We ran DFT-PBE on GaInS₃ (112̄0) in R3c (6.4-Å-thick slab) and found that its ionization energy is 6.3 eV.
When Al₃Ga₂P₂As₃ in Imm2 is calculated with PET-OMat-S+D3(BJ) (machine-learned potential), the bulk modulus is 76 GPa.